Calculations on Rh10As4P (R-3m) with DFT (r2SCAN) yield a formation energy of -0.58 eV per atom.

With DFT (r2SCAN), we obtain for Sr₂PdZn₃Ga₄ (P4̄m2) a formation energy of -0.47 eV per atom.

With r²SCAN+rVV10, we obtain for C₄H₇N₇O₄ (P1̄) a formation energy of -0.12 eV per atom.

Calculations on C6H11AlCl2O (P-1) with r²SCAN+rVV10 yield a formation energy of -0.55 eV per atom.

With DFT (r2SCAN), we obtain for KZnScS3 (Cmcm) a formation energy of -1.66 eV per atom.

Calculations on Zr₄CN (Imma) with DFT (r2SCAN) yield a formation energy of -1.03 eV per atom.

With r²SCAN+rVV10, we obtain for Rb3La3US8 (R-3m) a formation energy of -2.10 eV per atom.

With DFT (r2SCAN), we obtain for Ti₂Ru₅GeB₂ (P4/mbm) a formation energy of -0.65 eV per atom.

Calculations on NbNi₄Ru (F4̄3m) with DFT (r2SCAN) yield a formation energy of -0.16 eV per atom.

With r²SCAN+rVV10, we obtain for SrAg₂SnSe₃S (P1) a formation energy of -0.82 eV per atom.

With r²SCAN+rVV10, we obtain for La₄PS₃ (I4/mmm) a formation energy of -2.34 eV per atom.

With DFT (r2SCAN), we obtain for BaAg₂Au₄ (I4/mmm) a formation energy of -0.37 eV per atom.

With DFT (r2SCAN), we obtain for FeRuP (P4/nmm) a formation energy of -0.41 eV per atom.

With r²SCAN+rVV10, we obtain for HgZnTe2 (Pna21) a formation energy of -0.34 eV per atom.

With r²SCAN+rVV10, we obtain for AcTeBr (Pnma) a formation energy of -2.17 eV per atom.

With DFT (r2SCAN), we obtain for YNi₉Si₃ (C2/m) a formation energy of -0.47 eV per atom.

With r²SCAN+rVV10, we obtain for CsMnSb (P4/nmm) a formation energy of -0.54 eV per atom.

With DFT (r2SCAN), we obtain for La3Al5 (Cmcm) a formation energy of -0.45 eV per atom.

Calculations on Y₆C₂Te₃Se (C2/m) with DFT (r2SCAN) yield a formation energy of -1.36 eV per atom.

With r²SCAN+rVV10, we obtain for Cu2ZnGaTe4 (I-42m) a formation energy of -0.30 eV per atom.

Calculations on Ga₅Sn₄ (I4/mmm) with DFT (r2SCAN) yield a formation energy of 0.22 eV per atom.

Calculations on CoTaO₄ (P2/c) with r²SCAN+U yield a formation energy of -2.31 eV per atom.

Calculations on SrYbCd2Bi4 (I4mm) with r²SCAN+rVV10 yield a formation energy of -0.54 eV per atom.

Calculations on La6RhAu2C (P21/c) with DFT (r2SCAN) yield a formation energy of -0.58 eV per atom.